initially bare Si(100), with buckled dimers (p(2×2)), after adding 13.5 F per nm², one impact of a neutral 50 eV Ar atom, incident at 55° from the normal, on a line that passes 1.98 Å from F 1.0 Å above the top and 0.81 Å from F 0.9 Å above the top, slab at 0 K
functional: r2SCAN molecular dynamics
remark: one trajectory, not a mean
nearest approach of the impinging particle to any fluorine atom: 1.46 angstrom
nearest approach of the impinging particle to any silicon atom: 1.73 angstrom
maximum Si recoil energy in the slab: 5.10 eV
maximum F recoil energy in the slab: 21.67 eV

surface reaction SiH$_{2}$I$_{2}$_ad → SiHI$_{2}$_ad + H_ad on Si-terminated WSi$_{2}$(112) (tetragonal phase) in the presence of 14.5 coadsorbed F per nm², simulation cell of 1.24 nm² in the surface plane
functional: harmonic transition-state theory on rev-vdW-DF2
remark: this method missed its lab check on clean surfaces' barriers; the layer has a lower arrangement that the search missed; the surface itself rearranges; counts from the reactant's rearranged layer; may include a further rebuilding of the surface; only an estimate, as no saddle converged
log10 of the probability of reaction per impinging gas molecule at 300 °C, provided the layer does not block it: -13.2

SnS-type SnSiSSe monolayer in which Si and S sit on the upper side and Sn and Se on the lower side, diagonal-displacement phase, variable-cell relaxed
functional: DFT-LDA
remark: not checked against measurements; the gap closes away from the polar form, so it's sensitive to the k-mesh
energy difference ΔE relative to the polar phase: 67.97 meV per 4-atom cell

amorphous oxide of In and Zn in the atomic ratio 1:3, O atom (bonded to 4 Zn at 1.94 to 2.13 Å), non-defective cell, melt-quench realization 5
functional: HSE06 on r2SCAN geometries
remark: such values missed their lab check; a learned potential made the glass
¹⁷O QCC (C_Q): 1.13 MHz